First-principles data

With HSE06, we obtain for Mg on In's site next to a vacancy of In in bixbyite In2O3 (Ia-3) (charge -1, spin 1/2, on the In site with 6 O at a mean 2.18 Å and the In site with 6 O at a mean 2.19 Å, about C1 symmetry, nucleus: In with 6 O at 2.09 to 2.49 Å, 3.33 Å from the atom with the most spin) (remark: the isotropic part lacks core polarization) a smallest-magnitude principal component of the indium-115 hyperfine interaction of -29.5 MHz, a principal ¹¹⁵In hyperfine coupling constant of intermediate magnitude of -32.2 MHz and a ¹¹⁵In hyperfine A-tensor eigenvalue with the largest absolute value of -33.2 MHz.